tetragonal CuKTe$_{2}$ (P4/nmm), wavelength: 520, thickness: 10 by r2SCAN, from the optical spectrum -> plasma energy of the free electrons 5.30 eV
cubic GaMg$_{3}$N (Pm$\bar{3}$m) by anisotropic Eliashberg theory in PBEsol -> superconducting temperature by anisotropic Eliashberg theory 0.0 K